r²SCAN+rVV10 run on AlH3(NMe3) adsorbed on bare Rh(111), coverage 1.01 per nm², intact (remark: partly dissociated, with a bond stretched by over 18%) finished: Bader charge on the adsorbate (net, positive for electron loss) = 1.24 e, ΔΦ_ads = -2.54 eV
optB88-vdW//rev-vdW-DF2 run on H loss from cyclo[CH2CH2CH2CH2CH]* to the surface, giving cyclo[CH2CH2CH2CHCH]* + H*, on Co/Si-terminated CoSi(100) (remark: the same calculation in rev-vdW-DF2 missed its lab check) finished: activation barrier relative to the adsorbed reactant = 0.66 eV
transition-state theory on HSE06-D3(BJ)//r²SCAN+rVV10 run on a-Si3N4 surface bearing 4.3 NH2 groups and 4.3 NH groups per nm², (cyclopentadienyl)tris(dimethylamido)hafnium adsorbed on a full inhibitor layer of hexafluoroacetylacetone (enol) (bound by Hhfac + NH2* → C5HO2F6* + NH3; 1.7 per nm²), 1.16 nm² cell, gas at 10 Pa (remark: not checked against measurements; one patch of a glass that a learned potential made; the slab has a lower form; with estimated vibrations) finished: log10 of the equilibrium fractional coverage by the intact molecule at 250 °C, ignoring reactions = -10.3
PBEsol at r²SCAN's lattice run on copper oxide Cu2O [Pn-3m], (V_O + H_i) complex, charge +1, D2d but nearly Td symmetry, local vibrational mode: the 2nd highest of 2 (remark: the H fills the vacancy) finished: ω_harm (72-site cell, 1 k-point) = 1226 cm⁻¹
HSE06 on r²SCAN geometries run on amorphous In-Ga-Zn oxide (In:Ga:Zn = 2:1:1), O atom (bonded to 3 In and 1 Zn; 3.22 Å from the defect) at an O vacancy (charge 0; the missing O was bonded to 3 In and 1 Zn; nearest metals Zn at 1.7 Å, In at 2.1 Å, In at 2.1 Å, In at 2.6 Å and In at 3.5 Å) (remark: such values missed their lab check; a learned potential made the glass) finished: electric quadrupole coupling constant C_Q of the O-17 nucleus = 2.75 MHz
r²SCAN+rVV10 run on NH-adsorbed hydroxylated m-HfO2 (-111) surface, 2.3 bridging and 2.3 terminal OH groups/nm², coverage 0.76 per nm², intact finished: length of the shortest adsorbate-to-surface N-Hf bond = 2.16 Å, length of the shortest adsorbate-to-surface N-O bond = 1.48 Å, largest change in N–H bond distance upon adsorption = -0.024 Å
LAK on r²SCAN geometries run on amorphous mixed oxide of indium, gallium and zinc in the atomic proportions 2:1:3, O atom (bonded to 2 In and 1 Zn; 3.00 Å from the defect) at interstitial H (charge -1; as a hydroxyl; nearest metals Zn at 2.3 Å, Zn at 2.4 Å, Zn at 2.5 Å, In at 2.5 Å and Zn at 2.7 Å) (remark: such values missed their lab check; a learned potential made the glass; it may ionize in a larger cell; metals trap two of the electrons, and in HSE06 such forms are almost never as stable as charge +1; includes a lasting rearrangement of the glass) finished: electric quadrupole coupling constant C_Q of the O-17 nucleus = 3.86 MHz
PBE0-D3(BJ) run on gas-phase reaction LaCl2 → LaCl + Cl (remark: not checked against measurements; a ground state's spin is unsure) finished: enthalpy of bond dissociation at 298 K = 508.0 kJ mol⁻¹, ΔS of reaction at T = 298 K and p = 1 bar = 105 J/(mol K)
PBE0-D3(BJ)//ωB97X-D3(BJ) run on gaseous TaCl4(OEt), name: tetrachloro(ethoxo)tantalum (remark: not checked against measurements) finished: VIE = 10.37 eV, adiabatic IP = 9.54 eV, vertical electron affinity = 1.76 eV, adiabatic electron affinity = 2.01 eV, vertical detachment energy (VDE) of the anion = 2.34 eV
ωB97M-V//ωB97X-D3(BJ) run on gaseous Ir(C4H6), name: (butadiene)iridium (remark: not checked against measurements) finished: VIE = 6.37 eV, adiabatic IP = 6.19 eV, vertical electron affinity = 0.49 eV, adiabatic electron affinity = 1.06 eV, vertical detachment energy (VDE) of the anion = 0.96 eV
HSE06 (relaxed in HSE06) + transition-state theory with r²SCAN prefactors run on an O vacancy in amorphous In-Zn oxide (In:Zn = 5:1), 174-atom sample no. 6 (remark: a learned potential made the glass; not checked against measurements) finished: Arrhenius activation energy of the defect diffusivity (q = +2, 100–400 °C) = 1.26 eV, Arrhenius pre-exponential of the diffusivity as log10(D0 in cm²/s), q = +2, T = 100–400 °C = -0.9
RPBE//rev-vdW-DF2 run on *CH2F2 → *CHF2 + *H over Ir(211) (remark: not checked against measurements) finished: energy of reaction with all species adsorbed separately = -0.65 eV
r²SCAN with half a core hole run on amorphous In2O3, O atom (neighbours In at 2.08 Å (which has 5 O), In at 2.11 Å (5 O), In at 2.19 Å (6 O)), defect-free, quenched sample 2, 1 eV broadening, energy scale calibrated to ZnO's measured peak (remark: not checked against measurements; a learned potential made the glass) finished: maximum cross-section σ_max of the 1st of 4 O K-edge absorption peaks = 1.03 Mb, O K-edge XAS peak cross-section (peak 2 of 4) = 0.81 Mb, σ_abs at the 3rd of 4 O K-edge peaks = 0.72 Mb, absolute height of the 4th of 4 oxygen K-edge XAS peaks = 0.47 Mb
r²SCAN+rVV10 run on EtNH2 adsorbed on bare W(110), coverage 0.88 per nm², intact finished: Bader charge on the adsorbate (net, positive for electron loss) = 0.06 e, ΔΦ_ads = -1.00 eV
ωB97X-D3(BJ) run on gaseous [LiBr]2, name: lithium bromide dimer finished: harmonic vibrational frequency of mode 1 of 6 (ascending order) = 138 cm⁻¹, harmonic vibrational frequency of mode 2 of 6 (ascending order) = 152 cm⁻¹, harmonic vibrational frequency of mode 3 of 6 (ascending order) = 349 cm⁻¹, harmonic vibrational frequency of mode 4 of 6 (ascending order) = 445 cm⁻¹, harmonic vibrational frequency of mode 5 of 6 (ascending order) = 446 cm⁻¹, harmonic vibrational frequency of mode 6 of 6 (ascending order) = 511 cm⁻¹
DD-r²SCAN run on 4H-SiC, V_C center, in its lowest form at each charge (remark: not checked against measurements) finished: (0/+) defect level above the top of the valence band = 1.99 eV, pressure coefficient of the (+1/0) charge transition level with respect to the valence band edge = -5 meV/GPa, pressure dependence of the (+1/0) level depth below EC, d(EC − ET)/dP = 8 meV/GPa